Q: What does DFT-r2SCAN give for interfacial diffusion of Zn at the Cu(111)/Ru(0001) coincidence interface (coincidence lattice with 13:12 surface cells, θ = 16.1°, ε(Ru) = -2.7%, -2.7%) (remark: this method missed its lab check; an idealized interface)?
A: The sum of migration energy along [$\bar{1}$01] and any defect formation energy is 1.56 eV, the sum of migration energy along [1$\bar{2}$1] and any defect formation energy is 1.56 eV, the activation energy in the easiest direction minus the bulk value is -0.35 eV and the Q$_{gb}$ − Q$_{v}$ + E$_{seg}$ (minimum over directions, E$_{seg}$ < 0 for segregation) is -0.48 eV.

Q: What does RPBE give for tantalum diffusion along the Σ11 (113)[1$\bar{1}$0] symmetric tilt grain boundary in face-centered cubic iridium (remark: the same calculation in r2SCAN missed its lab check)?
A: The sum of migration energy along [1$\bar{1}$0] and any defect formation energy is 2.56 eV, the sum of migration energy along [33$\bar{2}$] and any defect formation energy is 3.69 eV, the activation energy in the easiest direction minus the bulk value is -1.55 eV and the Q$_{gb}$ − Q$_{v}$ + E$_{seg}$ (minimum over directions, E$_{seg}$ < 0 for segregation) is -1.63 eV.